We ran DFT (PBEsol) on YSc₂Cu(110) [Cmcm] (slab thickness = 8.5 Å) and found that its workfunction is 3.33 eV. We ran r2SCAN meta-GGA on Sc substituting for Hf in Hf3Zr3CoSb2 [P-62m] (11.1% Sc) and found that its cell parameter a is 7.744 angstrom, its unit cell dimension c is 3.620 angstrom, its mean dopant-site bond length (CN = 2) is 2.610 angstrom and its relative change in mean atomic volume is 0.149 %. We ran r2SCAN meta-GGA on a Si-for-Ge substitution (SiGe) in TiCu₂Ge [P4/mmm] (12.5% Si doping) and found that its electronic density of states near the Fermi level (within about 0.4 eV) is 0.543 states/eV per atom. We ran r2SCAN meta-GGA on AgCu₅(010) [Amm2] (slab thickness = 7.9 Å) and found that its electronic density of states near the Fermi level (within about 0.2 eV) is 0.335 states/eV per atom. When a Nb-for-Se substitution (NbSe) in Li₄SeO₅ [C2/c] (1/4 substitution) is calculated with AM05 (remark: doubtful: it includes the strain energy of another functional's geometry), the substitution energy E_sub is -5.07 eV. We ran OFR2 on a neutral Ti vacancy (site 3 of 4) in Ti4TaV3Si8 [Pmm2] (32-atom cell) and found that its electronic density of states near the Fermi level (within about 0.4 eV) is 0.635 states/eV per atom. When Be substituting for Sn (site 1 of 2) in FeSn2 [Fmmm] (1 in 24) is calculated with r²SCAN+rVV10 (remark: doubtful: it includes the strain energy of another functional's geometry), the substitution energy E_sub is 1.06 eV. We ran DFT (PBEsol) on a C-for-Al substitution (CAl) in Al₆Ge₅ [R3̄c] (8.33% C doping) and found that its cell parameter a is 11.15 angstrom, its unit cell dimension c is 11.69 angstrom, its mean dopant-site bond length (CN = 5) is 2.137 angstrom and its relative change in mean atomic volume is -5.011 %. We ran HSE12s on a neutral Mn-on-Ca antisite (MnCa) in a sheet of Ca₂MnBr₆ (periodic cell with 27 atoms) and found that its ionization energy is 7.94 eV. When lithium hexafluorotitanate (Li₂TiF₆) [P3̄1m] is calculated with SevenNet-0 (machine-learned potential), the isotropic shear modulus μ (Hill approximation) is 31.42 GPa, the E_Hill is 79.36 GPa, the C11 is 92.70 GPa, the C12 is 31.54 GPa, the C13 is 36.14 GPa and the C33 is 111.6 GPa. When V₄AgTe₈(001) [F4̄3m] (slab thickness = 5.4 Å) is calculated with HSE06 hybrid DFT, the calculated energy gap is 0.00 eV. We ran TM on CeMnNi4 [F-43m] and found that its electronic density of states near the Fermi level (within about 0.4 eV) is 0.918 states/eV per atom, its spin polarisation of the electronic states near the Fermi level is -39.85 % and its highest spin moment of any atom is 3.827 μ_B. When a Si-for-In substitution (SiIn) (site 1 of 2) in CuZn₃InS₅ [P1] (1/4 substitution) is calculated with BLYP (remark: doubtful: the moment doesn't fit the electron count, so bands are partly filled on this k-mesh), the total spin moment m_s of the cell is 0.750 μ_B and the highest spin moment of any atom is 0.263 μ_B. When RhAl₈(100) [I4/mmm] (slab thickness = 8.4 Å) is calculated with r2SCAN meta-GGA, the γ_surf is 1.07 J/m2. When corundum-type titanium(III) oxide is calculated with PBEsol+DMFT, the largest screened d-shell local moment in the paramagnetic phase is 0.160 μ_B and the largest instantaneous d-shell magnetic moment is 1.329 μ_B. We ran r2SCAN meta-GGA on Ba₂SrZn₂Ga₂(112̄0) [R3̄m] (slab thickness = 11.2 Å) and found that its average nearest-neighbour interatomic distance is 2.865 angstrom, its geometric slab thickness excluding atomic radii is 9.611 angstrom and its shortest interatomic contact is 2.453 angstrom. We ran PBEsol+DMFT on TaW2MoP4 [P3m1] and found that its largest screened d-shell local moment in the paramagnetic phase is 0.097 μ_B and its largest instantaneous d-shell magnetic moment is 1.727 μ_B. We ran HSE06 hybrid DFT on Bi substituting for Te in SrTeO3 [P21/c] (1 in 8) and found that its substitution energy E_sub is 2.12 eV. When MgRhZn [I4/mmm] is calculated with r2SCAN meta-GGA, the E_f is -0.35 eV/atom. When a neutral Li interstitial defect (Liᵢ) in Sr₂IrPdO₆ [P1̄] (30-atom cell, μ_i = μ_i(pure element)) is calculated with HSE06 hybrid DFT (remark: doubtful: it includes the strain energy of another functional's geometry), the ΔE_f is -2.71 eV. We ran r2SCAN meta-GGA on Ba2C2Cl [C2/c] and found that its ρ is 4.191 g/cm3, its average nearest-neighbour interatomic distance is 2.267 angstrom, its cell parameter a is 15.43 angstrom, its cell parameter along the b axis is 4.580 angstrom, its unit cell dimension c is 7.672 angstrom and its conventional-cell β is 102.4 deg. We ran HSE06 hybrid DFT on a (100)-oriented film of TaAsO₅ (approximately 10 Å thick, indexed in the ordered unit cell, with S on the outermost O sites) and found that its calculated E_g (direct) is 2.504 eV. When Fe substituting for Mn (site 1 of 2) in Cs2Mn3Se4 [Ibam] (1 in 12) is calculated with r²SCAN+rVV10 (remark: not the ground state), the total spin moment m_s of the cell is 59 μ_B and the highest spin moment of any atom is 4.505 μ_B. We ran SCAN+rVV10 on Hf2TiSiGe [Pmc21] and found that its E_f is -0.80 eV/atom. When Li₂CdSiTe₄ [I4̄2m] is calculated with DFT-LDA (remark: doubtful), the CBM effective mass is 0.15 m0. When Ba₃Mg₂Zn(101) [P4/mmm] (slab thickness = 11.7 Å) is calculated with MACE-MPA-0 (machine-learned potential), the γ_surf is 0.43 J/m2. We ran HSE06 hybrid DFT on Si substituting for Ga (site 1 of 3) in a sheet of InGa3Se4 (16.7% Si) (remark: doubtful) and found that its workfunction is 3.98 eV. As measured, InVO4 (phase not stated) has a density of 4.61 g/cm³ (crystalline phase). When indium vanadate-V is calculated with HSE06 hybrid DFT, the cell parameter a is 4.730 angstrom, the cell parameter along the b axis is 5.632 angstrom, the unit cell dimension c is 4.930 angstrom, the ρ is 5.814 g/cm3, the average nearest-neighbour interatomic distance is 1.822 angstrom and the average distance d_avg from In to the 6 nearest atoms is 2.181 angstrom. We ran MACE-MPA-0 (machine-learned potential) on Ta₂MnRu(110) [P4/mmm] (slab thickness = 6.5 Å) and found that its γ_surf is 2.20 J/m2. We ran r2SCAN meta-GGA on a Cu-for-Mg substitution (CuMg) in SrCa₂MgAu₄ [R3̄m] (1/4 substitution) and found that its cell parameter a is 5.000 angstrom, its unit cell dimension c is 26.34 angstrom, its mean dopant-site bond length (CN = 8) is 3.027 angstrom and its relative change in mean atomic volume is 0.135 %. We ran PET-OMat-S+D3(BJ) (machine-learned potential) on MgZnPbMnO6 [R3] and found that its isotropic shear modulus μ (Hill approximation) is 68.65 GPa, its E_Hill is 179.5 GPa, its C11 is 264.9 GPa, its C12 is 126.5 GPa, its C13 is 102.0 GPa and its C33 is 218.0 GPa. When a nanosheet of Si₂Te₂I [P1̄] (4 layers thick) is calculated with rVV10, the cleavage energy is 0.27 J/m2.